Simulation summary

Q: What does DFT-r2SCAN give for cubic perovskite strontium chromite (Pm-3m)?
A: The volume is 11.1 Å³/atom.

Task: estimate the r2SCAN+rVV10 result for Li4BaBi2 (R-3m).
Answer: density 5.35 g/cm³, energy above competing phases -14 meV/atom and cohesive energy 2.78 eV/atom

Task: estimate the PBEsol+DMFT at 600 K with a fixed double counting result for Mn7Ti5 (P-3m1).
Answer: magnetic ions' share of the states at the poorer edge of the gap by DMFT, taken as 0 if there is no gap or a wide band sets it 0.00 %

Q: What does DFT-r2SCAN give for the (12-32) surface of NaO6RuSr3 (R-3c)?
A: The surface energy is 1.21 J/m2.